First-principles data

When AgZn2InTe4(101) surface (space group I-42m) is calculated with r2SCAN+rVV10, the surface energy is 0.48 J/m2.

We ran DFT-r2SCAN on ordered Mg0.5Zn0.5O(210) surface (space group Pna21) and found that its surface energy is 1.35 J/m2.

We ran DFT-r2SCAN on LaYB2O6(01-1) surface (space group P-1) and found that its surface energy is 1.15 J/m2.

When Al3CrO6(11-20) surface (space group R3) is calculated with DFT-r2SCAN (remark: may be polar), the surface energy is 2.21 J/m2.

We ran r2SCAN+rVV10 on the (171) surface of K2Ag(HF2)I2 (space group C2221) and found that its surface energy is 0.31 J/m2.

When YRh2B2(111) surface (space group Fddd) is calculated with DFT-r2SCAN, the surface energy is 1.70 J/m2.

We ran DFT-r2SCAN on Na2W3S4(02-21) surface (space group R-3) (remark: may be polar) and found that its surface energy is 0.55 J/m2.

When La2Ir5Ga2(01-18) surface (space group R-3m) is calculated with DFT-r2SCAN, the surface energy is 1.70 J/m2.

When Rb3ScAs2(110) surface (space group Ibam) is calculated with DFT-r2SCAN, the surface energy is 0.29 J/m2.

We ran DFT-PBEsol on Th2O2S(10-14) surface (space group P-3m1) and found that its surface energy is 0.95 J/m2.

We ran DFT-r2SCAN on the (010) surface of Rb2GeBr4 (space group Pnma) (another cut) (remark: may be polar) and found that its surface energy is 0.37 J/m2.

We ran DFT-r2SCAN on HfNi3(100) surface (space group I4/mmm) (no spin) and found that its surface energy is 2.55 J/m2.